- cubic Ni5Lu3O12 (space group Ia-3d, cubic): r2SCAN+U elastic constant (C11) 256 GPa, elastic constant (C12) 132 GPa, elastic constant (C44) 76.5 GPa
- triclinic C14H12O8S4 (space group P-1, triclinic): r2SCAN+rVV10 elastic constant (C24) -1.5 GPa, elastic constant (C25) -3.3 GPa, elastic constant (C26) 2.9 GPa, elastic constant (C34) -5.0 GPa, elastic constant (C35) -1.5 GPa, elastic constant (C36) 2.2 GPa
- monoclinic ThTlF5 (space group P21/c, monoclinic): r2SCAN elastic constant (C44) 24.7 GPa, elastic constant (C55) 31.3 GPa, elastic constant (C66) 12.1 GPa, elastic constant (C15) -12.1 GPa, elastic constant (C25) -4.6 GPa, elastic constant (C35) -22.2 GPa
- monoclinic Sc6AsS3 (space group P21/m, monoclinic): r2SCAN elastic constant (C11) 156 GPa, elastic constant (C12) 54.6 GPa, elastic constant (C13) 56.8 GPa, elastic constant (C22) 169 GPa, elastic constant (C23) 52.2 GPa, elastic constant (C33) 139 GPa
- monoclinic Bi4Sb2S9 (space group C2/c, monoclinic): r2SCAN+rVV10 elastic constant (C44) 14.7 GPa, elastic constant (C55) 16.6 GPa, elastic constant (C66) 9.2 GPa, elastic constant (C15) 8.7 GPa, elastic constant (C25) -6.2 GPa, elastic constant (C35) 3.7 GPa
- orthorhombic PtI2Cl2 (space group Cmmm, orthorhombic): r2SCAN+rVV10 elastic constant (C11) 48.9 GPa, elastic constant (C12) 13.1 GPa, elastic constant (C13) 10.6 GPa, elastic constant (C22) 32.2 GPa, elastic constant (C23) 25.3 GPa, elastic constant (C33) 84.9 GPa
- cubic AgPd4Sr (space group F-43m, cubic): r2SCAN elastic constant (C11) 146 GPa, elastic constant (C12) 89.0 GPa, elastic constant (C44) 37.4 GPa
- monoclinic Al2Pt4Pd3 (space group C2/m, monoclinic): r2SCAN elastic constant (C46) 4.3 GPa
- V2Se3 (space group P-1): r2SCAN elastic constant (C24) 1.6 GPa, elastic constant (C25) 1.3 GPa, elastic constant (C26) 9.1 GPa, elastic constant (C34) -1.1 GPa, elastic constant (C35) 7.9 GPa, elastic constant (C36) -6.9 GPa
- monoclinic dithallium triselenide (space group C2/c, monoclinic): r2SCAN+rVV10 elastic constant (C44) 7.5 GPa, elastic constant (C55) 16.2 GPa, elastic constant (C66) 2.7 GPa, elastic constant (C15) 2.6 GPa, elastic constant (C25) 1.5 GPa, elastic constant (C35) 7.2 GPa
- orthorhombic Al3ZnSc3 (space group Imm2, orthorhombic): r2SCAN elastic constant (C11) 115 GPa, elastic constant (C12) 51.9 GPa, elastic constant (C13) 46.1 GPa, elastic constant (C22) 181 GPa, elastic constant (C23) 41.9 GPa, elastic constant (C33) 182 GPa
- monoclinic In3Pd2Mg2 (space group C2/m, monoclinic): r2SCAN elastic constant (C11) 106 GPa, elastic constant (C12) 50.6 GPa, elastic constant (C13) 51.9 GPa, elastic constant (C22) 132 GPa, elastic constant (C23) 66.0 GPa, elastic constant (C33) 133 GPa